DFT results

Lu2Zn17 [R-3m], r2SCAN structure
functional: PBEsol + Boltzmann transport with a constant mean free path
remark: not checked against measurements
transverse orbital magnetoresistance Δρ/ρ (averaged over three axes, with field times mean free path at 100 T nm): 4.8 %
transverse orbital magnetoresistance Δρ/ρ (averaged over three axes, with field times mean free path at 1000 T nm): 98 %
longitudinal orbital magnetoresistance Δρ/ρ (averaged over three axes, with field times mean free path at 100 T nm): 2.6 %
longitudinal orbital magnetoresistance Δρ/ρ (averaged over three axes, with field times mean free path at 1000 T nm): 34 %

RhSn4 [I41/acd, no. 142], r2SCAN structure
functional: LAK + Boltzmann transport with a constant mean free path
remark: not checked against measurements
transverse orbital magnetoresistance Δρ/ρ (averaged over three axes, with field times mean free path at 100 T nm): 5.4 %
transverse orbital magnetoresistance Δρ/ρ (averaged over three axes, with field times mean free path at 1000 T nm): 95 %
longitudinal orbital magnetoresistance Δρ/ρ (averaged over three axes, with field times mean free path at 100 T nm): 2.2 %
longitudinal orbital magnetoresistance Δρ/ρ (averaged over three axes, with field times mean free path at 1000 T nm): 26 %

Au2TiAl [Fm-3m, no. 225], r2SCAN structure
functional: HSE06 + Boltzmann transport with a constant mean free path
remark: not checked against measurements; the lattice has imaginary phonons at 295 K in one or more functionals
transverse orbital magnetoresistance Δρ/ρ (averaged over three axes, with field times mean free path at 100 T nm): 0.40 %
transverse orbital magnetoresistance Δρ/ρ (averaged over three axes, with field times mean free path at 1000 T nm): 6.6 %
longitudinal orbital magnetoresistance Δρ/ρ (averaged over three axes, with field times mean free path at 100 T nm): 0.36 %
longitudinal orbital magnetoresistance Δρ/ρ (averaged over three axes, with field times mean free path at 1000 T nm): 6.3 %

YCd3 [Cmcm, no. 63], r2SCAN structure, axes c < a < b
functional: LAK + Boltzmann transport with a constant mean free path
remark: not checked against measurements
transverse orbital magnetoresistance Δρ/ρ (averaged over three axes, with field times mean free path at 100 T nm): 2.1 %
transverse orbital magnetoresistance Δρ/ρ (averaged over three axes, with field times mean free path at 1000 T nm): 56 %
longitudinal orbital magnetoresistance Δρ/ρ (averaged over three axes, with field times mean free path at 100 T nm): 0.91 %
longitudinal orbital magnetoresistance Δρ/ρ (averaged over three axes, with field times mean free path at 1000 T nm): 17 %

Li2MgTl [Fm-3m, no. 225], r2SCAN structure
functional: HSE06 + Boltzmann transport with a constant mean free path
remark: not checked against measurements
transverse orbital magnetoresistance Δρ/ρ (averaged over three axes, with field times mean free path at 100 T nm): 0.67 %
transverse orbital magnetoresistance Δρ/ρ (averaged over three axes, with field times mean free path at 1000 T nm): 28 %
longitudinal orbital magnetoresistance Δρ/ρ (averaged over three axes, with field times mean free path at 100 T nm): 0.41 %
longitudinal orbital magnetoresistance Δρ/ρ (averaged over three axes, with field times mean free path at 1000 T nm): 15 %

ZrCo2Si2 [I4/mmm], r2SCAN structure
functional: r²SCAN + Boltzmann transport with a constant mean free path
remark: not checked against measurements
transverse orbital magnetoresistance Δρ/ρ (averaged over three axes, with field times mean free path at 100 T nm): 0.83 %
transverse orbital magnetoresistance Δρ/ρ (averaged over three axes, with field times mean free path at 1000 T nm): 29 %
longitudinal orbital magnetoresistance Δρ/ρ (averaged over three axes, with field times mean free path at 100 T nm): 0.32 %
longitudinal orbital magnetoresistance Δρ/ρ (averaged over three axes, with field times mean free path at 1000 T nm): 8.5 %

Hf2Be17 [R-3m, no. 166], r2SCAN structure
functional: r²SCAN + SOC + Boltzmann transport with a constant mean free path
remark: not checked against measurements
transverse orbital magnetoresistance Δρ/ρ (averaged over three axes, with field times mean free path at 100 T nm): 3.0 %
transverse orbital magnetoresistance Δρ/ρ (averaged over three axes, with field times mean free path at 1000 T nm): 63 %
longitudinal orbital magnetoresistance Δρ/ρ (averaged over three axes, with field times mean free path at 100 T nm): 1.6 %
longitudinal orbital magnetoresistance Δρ/ρ (averaged over three axes, with field times mean free path at 1000 T nm): 28 %

YPdIn [P-62m, no. 189], r2SCAN structure
functional: LAK + Boltzmann transport with a constant mean free path
remark: not checked against measurements
transverse orbital magnetoresistance Δρ/ρ (averaged over three axes, with field times mean free path at 100 T nm): 2.9 %
transverse orbital magnetoresistance Δρ/ρ (averaged over three axes, with field times mean free path at 1000 T nm): 57 %
longitudinal orbital magnetoresistance Δρ/ρ (averaged over three axes, with field times mean free path at 100 T nm): 1.3 %
longitudinal orbital magnetoresistance Δρ/ρ (averaged over three axes, with field times mean free path at 1000 T nm): 19 %